First-principles data

We ran r2SCAN meta-GGA on an extra Ge atom in amorphous Ta2O5 (mean over cells' lowest sites) (remark: not checked against measurements; a learned potential made the glass) and found that its (2+/0) CTL above the VBM is 3.25 eV.

We ran r2SCAN meta-GGA on Ag_i in CDO (SiCOH), CH3/Si = 2/3 (ensemble mean over amorphous models, lowest-energy site in each) (remark: not checked against measurements; the glass is a bond-switching model) and found that its (+/0) CTL above the VBM is 3.75 eV and its (0/-) CTL above the VBM is 4.56 eV.

When cobalt interstitial in amorphous HfAl2O5 (ensemble mean over amorphous models, lowest-energy site in each) is calculated with r2SCAN meta-GGA (remark: not checked against measurements; a learned potential made the glass), the (3+/2+) CTL above the VBM is 0.83 eV, the (2+/+) CTL above the VBM is 2.77 eV, the (+/0) CTL above the VBM is 3.79 eV and the (0/-) CTL above the VBM is 4.13 eV.

When a Rh-for-In substitution in InSb is calculated with DD-RSH-CAM (remark: an unsure finite-size correction; spin-orbit coupling matters here, and is left out; less sure for a partly filled d or f shell; a charge may not be stable; this method missed its lab check), the (0/-) CTL above the VBM is 0.43 eV and the (0/-) CTL below the CBM is 0.01 eV.

When interstitial C in 3R-MoS2 in R3m is calculated with HSE06 hybrid DFT (remark: a lower state may be missing; a charge may not be stable; this method missed its lab check), the (-/2-) CTL above the VBM is 1.03 eV and the (-/2-) CTL below the CBM is 0.27 eV.

When Li on a lattice site in cubic diamond (C) (total magnetic moment 2 μB for q = -1 and 1 μB for q = -2) is calculated with DD-r2SCAN, the (-/2-) CTL above the VBM is 3.44 eV and the (-/2-) CTL below the CBM is 2.15 eV.

We ran HISS on a W-for-Al substitution in AlN (total magnetic moment 3 μB for q = 0 and 4 μB for q = -1) (remark: the spin is unsure; this method missed its lab check) and found that its (0/-) CTL above the VBM is 5.07 eV and its (0/-) CTL below the CBM is 1.55 eV.

When an extra platinum atom in CH2-bridged organosilicate glass (SiCOH) with a CH2 bridge fraction of 0.25 (ensemble mean over amorphous models, lowest-energy site in each) is calculated with DD-PBE0 on r2SCAN geometries (remark: not checked against measurements; the glass is a bond-switching model), the (2+/+) CTL above the VBM is 2.07 eV, the (+/0) CTL above the VBM is 2.58 eV and the (0/-) CTL above the VBM is 6.62 eV.

When the complex formed by a Ti-for-Si substitution and a C-for-Si substitution in beta-Si3N4 (total spin moment of 1 μB in the +1 charge state and 0 μB in the 0 charge state, with a metastable structure in the 0 charge state) is calculated with DD-r2SCAN, the (+/0) CTL above the VBM is 1.77 eV and the (+/0) CTL below the CBM is 5.18 eV.

When a Cl-for-P substitution in InAlP2 in P-4m2 is calculated with G0W0 from r2SCAN + r2SCAN relaxation energies (remark: not converged with the cell's size; not checked against measurements), the (2+/0) CTL above the VBM is 1.34 eV.

When the complex formed by H at an interstitial site and a Mn-for-Ga substitution in GaN (lowest-energy structure taken separately for each charge) is calculated with r2SCAN meta-GGA (remark: the pair may not be bound; not checked against measurements), the (2+/+) CTL above the VBM is 0.18 eV, the pressure coefficient of the energy separation from the VBM up to the (+2/+1) level is -2 meV/GPa and the pressure coefficient of the energy separation from the (+2/+1) level up to the CBM is 37 meV/GPa.

When a Pt-for-Zn substitution in MgZnSe2 in P-4m2 (alloy with an ordered atomic arrangement) is calculated with r2SCAN+rVV10 with HSE06 band edges (remark: spin-orbit coupling matters here, and is left out; less sure for a partly filled d or f shell; the host's gap may be too narrow), the (+/0) CTL above the VBM is 0.80 eV, the (+/0) CTL below the CBM is 2.14 eV, the (0/-) CTL above the VBM is 1.79 eV, the (0/-) CTL below the CBM is 1.15 eV, the (-/2-) CTL above the VBM is 2.43 eV and the (-/2-) CTL below the CBM is 0.51 eV.